hexagonal Sc₂NiAl₃ [P6₃/mmc] by DFT-r2SCAN => energy of formation -0.6 eV/atom
LiSc2GeSi [Cmmm] by DFT-PBE => energy of formation -0.7 eV/atom
tetragonal LiLaMo₂O₈ [I4̄] by DFT-r2SCAN => energy of formation -2.6 eV/atom
tetragonal MnIr₄ [I4/m] by DFT-r2SCAN => energy of formation -0.2 eV/atom
hexagonal LuFe₃B₂ [P6/mmm] by DFT-PBE => energy of formation -0.4 eV/atom
rhombohedral LiVF₃ [R3̄c] by DFT-PBE => energy of formation -2.6 eV/atom
cubic Rb₂TlAlF₆ [Fm3̄m] by DFT-HSE06 => energy of formation -3.0 eV/atom
rhombohedral LiCrVF₆ [R3] by DFT-PBE => energy of formation -2.7 eV/atom
monoclinic LiSbO₂ [Pc] by DFT-PBE => energy of formation -1.6 eV/atom
rhombohedral Na₄Co₃FeO₈ [R3̄m] by r²SCAN+U => energy of formation -1.5 eV/atom
tetragonal LaFe₂Sb₂ [I4/mmm] by DFT-r2SCAN => energy of formation -0.4 eV/atom
Na3AlP2 [Ibam] by DFT-HSE06 => energy of formation -0.6 eV/atom